Computed values

crystal; system; method; remark; initial-state In 1s binding-energy shift (relative to its element's mean in the defect-free film) [eV]; initial-state In 1s binding-energy shift (relative to the same atom without the defect) [eV]
amorphous multicomponent oxide with In, Ga and Zn cations in a mole ratio of 1:3:2; "In atom (with a share of the trapped electrons; neighbours O at 2.19, 2.26, 2.28, 2.33 and 2.39 Å; nearest metal Zn at 2.76 Å; 1.8 Å from the defect) at an O vacancy (charge 0; the missing O was bonded to 1 In and 2 Zn; nearest metals Zn at 1.8 Å, In at 1.8 Å, Zn at 1.8 Å, In at 3.4 Å and In at 3.4 Å)"; r2SCAN; "not checked against measurements; a learned potential made the glass; with the core hole its sign may differ"; 0.23; 0.49
amorphous multicomponent oxide with In, Ga and Zn cations in a mole ratio of 5:1:6; "In atom (bonded to 4 O; to 5 O without the defect; 3.27 Å from the defect) at an O vacancy holding one H (charge +1; as H on metal; the missing O was bonded to 3 In; nearest metals In at 2.1 Å, In at 2.3 Å, In at 2.5 Å, Zn at 3.4 Å and In at 3.5 Å)"; r2SCAN; "not checked against measurements; a learned potential made the glass; without the cell's charged background, about 0.2 eV higher per unit of positive charge; with the core hole its sign may differ"; 0.39; 0.01
amorphous In-Ga mixed oxide with a molar In-to-Ga ratio of 1:1; "In atom (bonded to 5 O; 3.88 Å from the defect) at an O vacancy holding two H (charge 0; as two H on metals; the missing O was bonded to 3 In and 1 Ga; nearest metals In at 1.9 Å, In at 2.1 Å, Ga at 2.4 Å, In at 2.5 Å and In at 3.9 Å)"; r2SCAN; "not checked against measurements; a learned potential made the glass; with the core hole its sign may differ"; 0.13; 0.06
amorphous multicomponent oxide with In, Ga and Zn cations in a mole ratio of 2:3:1; "In atom (bonded to 5 O and 1 H; to 6 O without the defect; 2.31 Å from the defect) at an O vacancy holding one H (charge +1; as H on metal; the missing O was bonded to 2 In and 2 Ga; nearest metals Ga at 1.9 Å, Ga at 2.4 Å, In at 2.4 Å, In at 2.8 Å and In at 3.4 Å)"; r2SCAN; "not checked against measurements; a learned potential made the glass; without the cell's charged background, about 0.2 eV higher per unit of positive charge; with the core hole its sign may differ"; -0.14; 0.10
low-density a-InGaZnO4 model with ρ = 5.24 g·cm⁻³; "In atom (with a share of the trapped electrons; neighbours O at 2.10, 2.19, 2.34 and 2.63 Å; nearest metal Zn at 2.86 Å; 2.0 Å from the defect) at an O vacancy with one H 3.1 Å away (charge -1; as H on metal; the missing O was bonded to 1 In, 2 Ga and 1 Zn; the metals nearest to the vacant site are Zn at 1.6 Å, In at 2.0 Å, Ga at 2.3 Å, In at 3.2 Å and Ga at 3.4 Å)"; r2SCAN; "not checked against measurements; a learned potential made the glass; it may ionize in a larger cell; metals trap two of the electrons, and in HSE06 such forms are almost never as stable as charge +1; without the cell's charged background, about 0.2 eV higher per unit of positive charge; with the core hole its sign may differ"; -0.25; -0.22
amorphous In-Zn mixed oxide with a molar In-to-Zn ratio of 1:2; "In atom (bonded to 5 O and 1 H; to 6 O without the defect; 2.28 Å from the defect) at interstitial H (charge -1; as H on metal; nearest metals Zn at 1.8 Å, In at 1.9 Å, In at 2.3 Å, Zn at 2.8 Å and Zn at 3.2 Å)"; r2SCAN; "not checked against measurements; a learned potential made the glass; usually not the lowest form at this charge; includes a lasting rearrangement of the glass; without the cell's charged background, about 0.2 eV higher per unit of positive charge; with the core hole its sign may differ"; -0.16; 0.19
amorphous multicomponent oxide with In, Ga and Zn cations in a mole ratio of 5:1:3; "In atom (bonded to 5 O; 3.52 Å from the defect) at interstitial H (charge -1; as a hydroxyl; nearest metals Zn at 2.4 Å, Zn at 2.5 Å, In at 2.7 Å, In at 3.0 Å and Zn at 3.1 Å)"; r2SCAN; "not checked against measurements; a learned potential made the glass; it may ionize in a larger cell; metals trap two of the electrons, and in HSE06 such forms are almost never as stable as charge +1; without the cell's charged background, about 0.2 eV higher per unit of positive charge; with the core hole its sign may differ"; -0.11; 0.06
amorphous multicomponent oxide with In, Ga and Zn cations in a mole ratio of 10:1:1; "In atom (bonded to 5 O; 2.76 Å from the defect) at interstitial H (charge -1; as H on metal; nearest metals In at 1.8 Å, In at 2.8 Å, Zn at 2.9 Å, Ga at 3.2 Å and In at 3.2 Å)"; r2SCAN; "not checked against measurements; a learned potential made the glass; usually not the lowest form at this charge; includes a lasting rearrangement of the glass; without the cell's charged background, about 0.2 eV higher per unit of positive charge; with the core hole its sign may differ"; 0.10; 0.36
amorphous In-Zn mixed oxide with a molar In-to-Zn ratio of 2:1; "In atom (bonded to 5 O and 1 H; to 6 O without the defect; 1.86 Å from the defect) at interstitial H (charge -1; as H on metal; nearest metals Zn at 1.7 Å, In at 1.9 Å, In at 2.7 Å, In at 3.1 Å and In at 3.2 Å)"; r2SCAN; "not checked against measurements; a learned potential made the glass; usually not the lowest form at this charge; without the cell's charged background, about 0.2 eV higher per unit of positive charge; with the core hole its sign may differ"; -0.32; 0.04
amorphous multicomponent oxide with In, Ga and Zn cations in a mole ratio of 1:1:4; "In atom (with a share of the trapped electrons; neighbours O at 2.04, 2.10 and 2.30 Å; nearest metal Zn at 2.73 Å; 1.82 Å from the defect) at an O vacancy holding one H (charge -1; as H on metal; the missing O was bonded to 1 In and 2 Zn; nearest metals Zn at 1.6 Å, Zn at 1.8 Å, In at 1.8 Å, In at 2.8 Å and Zn at 2.8 Å)"; r2SCAN; "not checked against measurements; a learned potential made the glass; metals trap two of the electrons, and in HSE06 such forms are almost never as stable as charge +1; without the cell's charged background, about 0.2 eV higher per unit of positive charge; with the core hole its sign may differ"; 0.21; 0.16
amorphous multicomponent oxide with In, Ga and Zn cations in a mole ratio of 3:1:1; "In atom (bonded to 4 O and 1 H; to 4 O without the defect; 1.76 Å from the defect) at interstitial H (charge -1; as H on metal; nearest metals Zn at 1.7 Å, In at 1.8 Å, Zn at 2.8 Å, Ga at 3.1 Å and In at 3.2 Å)"; r2SCAN; "not checked against measurements; a learned potential made the glass; usually not the lowest form at this charge; without the cell's charged background, about 0.2 eV higher per unit of positive charge; with the core hole its sign may differ"; -0.22; -0.27
amorphous multicomponent oxide with In, Ga and Zn cations in a mole ratio of 2:1:1; "In atom (bonded to 6 O; 3.21 Å from the defect) at an O vacancy holding two H (charge +2; as one H on metal and a hydroxyl; the missing O was bonded to 1 In, 2 Ga and 1 Zn; nearest metals Ga at 1.7 Å, Zn at 2.0 Å, In at 2.2 Å, Ga at 2.9 Å and In at 3.8 Å)"; r2SCAN; "not checked against measurements; a learned potential made the glass; without the cell's charged background, about 0.2 eV higher per unit of positive charge; with the core hole its sign may differ"; -0.49; 0.03